DFT results

Formula & System & Theory & Remark & Result \\
\hline
Si–In pair (neutral atoms, isolated) & lowest-energy state found, with respect to the isolated atoms & scalar-relativistic CCSD(T) & not checked against measurements & interaction energy (0.25 Å apart) 7425.7 eV; interaction energy (0.3 Å apart) 4938.3 eV; interaction energy (0.35 Å apart) 3438.5 eV; interaction energy (0.4 Å apart) 2421.2 eV; interaction energy (0.45 Å apart) 1740.2 eV; interaction energy (0.5 Å apart) 1282.9 eV \\
N_O in a-Ga2O3 & at an O site with original Ga–O bond lengths of 1.86, 1.94, 2.05 and 2.08 Å & HSE06 (relaxed in HSE06) & a learned potential made the glass; not checked against measurements, and a related check on crystals missed; the RPA puts such levels lower in energy; one site in one model & transition level below conduction band (+1/-1) 1.40 eV \\
diamond (C) & substitutional Be & DD-RSH-CAM & - & zero phonon line (electron capture at charge -1) 3.23 eV; relaxation energy (electron capture at charge -1) 0.30 eV; mean phonon energy (electron capture at charge -1) 138 meV; lower bound on the Huang Rhys factor (electron capture at charge -1) 2.2; classical barrier to nonradiative capture (electron capture at charge -1) 7.06 eV; emission peak if radiative (electron capture at charge -1) 2.93 eV \\
elementary step CH3CH2CH2* + * → CH3CHCH2* + H* on NbSi2(10-12) with Si termination & - & RPBE//rev-vdW-DF2 & not checked against measurements & reaction energy (each species adsorbed separately) 0.48 eV \\